Calculated properties

monoclinic manganese hafnium telluride (MnHfTe₄) (P2/m) was studied in r2SCAN+rVV10, where its EFG Vzz (Mn) equals 1.78 ×10²¹ V/m², its Mn quadrupolar asymmetry parameter ηQ equals 0.25, its absolute value of the nuclear quadrupole coupling constant of manganese equals 14.2 MHz, its highest nuclear quadrupole resonance frequency of manganese equals 4.21 MHz, its EFG Vzz (Hf) equals -7.35 ×10²¹ V/m² and its Hf quadrupolar asymmetry parameter ηQ equals 0.94. K2PdP2 (Cmcm) was studied in r2SCAN+rVV10, where its electron effective mass along [100] equals 0.66 m₀, its electron effective mass along [001] equals 3.2 m₀ and its me*[010] equals 6.2 m₀.